Calculated properties

Hf3TaRh2 [P4/mmm, #123], (1 1 0) facet, 9.2 Å film by DFT-HSE06 => E_vac − E_F 4.19 eV
Li2RaGeSe4 [I-42m], (100) surface, 10.5 Å film by MS0 => E_vac − E_VBM 5.95 eV
Cu2ZnPbS4 [Pmn2_1, #31] by SOGGA => density of states within about 0.4 eV of the Fermi energy 0.412 states/eV per atom
Pd3Ag [P6_3/mmc, #194], (0001) facet, 6.9 Å film by DFT-PBEsol => E_vac − E_F 5.28 eV
TiAuAl, (11-20)-oriented slab, about 11 Å thick, with In for the outermost Al by DFT-PBEsol => E_vac − E_F 4.54 eV
SrMgH4 [Cmc2_1, #36], (0 1 0) facet, 13.3 Å film by DFT-HSE06 => calculated smallest direct gap 4.072 eV
Ti6C3S2 [C2/m, #12] by DFT-r2SCAN => cell volume per atom 13.2 Å³/atom
TaSnSSe3 [P3m1, #156] by rev-vdW-DF2 => density of states within about 0.4 eV of the Fermi energy 0.364 states/eV per atom
InGa3As3Sb [P3m1, #156], Al replacing Ga (Al_Ga) (next to 1 As and 3 Sb), 1 in 12 by DFT-HSE06 (remark: doubtful: it includes the strain energy of another functional's geometry) => ΔE_sub -0.15 eV
TiAgIn, (11-20)-oriented slab, about 9 Å thick, with Hg for the outermost Ag by DFT-PBEsol => average nearest-neighbour interatomic distance 2.802 Å, vertical height h between the lowest and highest atoms 7.585 Å, nearest-neighbor distance between a substituted site and the rest of the film 2.908 Å
MnFe3PtPd [Pmm2, #25], (1 1 0) facet, 8.5 Å film by DFT-HSE06 => calculated bandgap energy 0.00 eV
Mg5YPt [Cmcm, #63], Cd replacing Mg (Cd_Mg) (10-fold site), 1 in 30 by DFT-r2SCAN => lattice parameter a 4.279 Å, cell length b 10.08 Å, unit-cell parameter c 14.25 Å, average bond length at the dopant site (10 nearest neighbors) 3.119 Å, relative change in mean atomic volume -0.309 %
RbC2N2I3 [Pmmn], neutral N vacancy, 32-atom cell by LAK => net spin magnetic moment per cell 1 Bohr magnetons
ScInSnF6 [P3, #143] by HSE12s => calculated bandgap energy 4.17 eV
Rb2ZrCl4Br2 [I4/m, #87], (1 0 1) facet, 6.0 Å film by DFT-HSE06 => average nearest-neighbour interatomic distance 2.710 Å, slab thickness between the outermost nuclei 3.213 Å, shortest interatomic contact 2.466 Å
Hf2PdSi2 [Immm], (100) surface, 7.6 Å film by DFT (LDA) => density of states within about 0.2 eV of the Fermi energy 0.793 states/eV per atom
CuSn2 [Fm-3m, #225], (1 1 1) facet, 14.8 Å film by DFT-HSE06 => E_vac − E_F 4.18 eV
Re2S3Se [P-1, #2] by TASK => reciprocal of the direction-averaged inverse hole effective mass 1.292 m0
Ti2CrCN2 [I4mm, #107], vanadium replacing Cr, 11.1% V by DFT-PBEsol (remark: not the ground state; doubtful) => density of states within about 0.4 eV of the Fermi energy 0.374 states/eV per atom, spin polarisation in the vicinity of the Fermi level 4.08 %, net spin magnetic moment per cell 16.6 Bohr magnetons, highest spin moment of any atom 1.985 Bohr magnetons
Fe2Co4CGe2 [I4/mmm, #139] by DFT-r2SCAN (remark: doubtful: it includes the strain energy of another functional's geometry) => formation energy 0.17 eV per atom
HfPdZn4 [P4/mmm, #123], (1 1 0) facet, 10.6 Å film by DFT-r2SCAN => specific surface energy 1.35 J/m^2
Y2Cu3Al2 [C2/m, #12] by DFT-HSE06 => density of states within about 0.4 eV of the Fermi energy 0.444 states/eV per atom, highest Γ-point phonon frequency of the simulation cell 289.0 1/cm
L12-ordered Au3Cu, (3 1 1) facet, 7.2 Å film by DFT-HSE06 => E_vac − E_F 4.83 eV
Ag8Al [I4/mmm, #139], (1 0 0) facet, 17.1 Å film by DFT-r2SCAN => calculated bandgap energy 0.00 eV
InTaOBr4 [C2], sheet, 4 layers by DFT-HSE06 => E_vac − E_VBM 6.52 eV
Ta3MoGa2C2 [P3m1], (11-20) surface, 7.7 Å film by DFT-HSE06 => E_vac − E_F 3.94 eV
SrMgPtGa2 [Imm2, #44] by DFT-PBEsol => formation energy -0.62 eV per atom
ScGa2F9 [P-3m1, #164] by DFT (LDA) (remark: doubtful) => reciprocal of the direction-averaged inverse hole effective mass 2.823 m0
CsRbLiSb [P2_1/m, #11] by DFT-r2SCAN => mean interatomic distance between cesium and its 15 nearest neighbouring atoms 4.189 Å, mean interatomic distance between rubidium and its 15 nearest neighbouring atoms 4.210 Å
CdHg3ZnS5 [Cm, #8], neutral Hg antisite on the S site (Hg_S) (site 1 of 5), 30-atom cell, from the pure elements by r²SCAN+D3(BJ)-ATM => ΔE_f 4.23 eV
H2CuSeO5 [P-1, #2] by DD-r²SCANH => calculated E_LUMO − E_HOMO 4.958 eV, highest spin moment of any atom 0.826 Bohr magnetons
Sb2OS2 [Cmc2_1, #36] by DFT-PBEsol => formation energy -0.59 eV per atom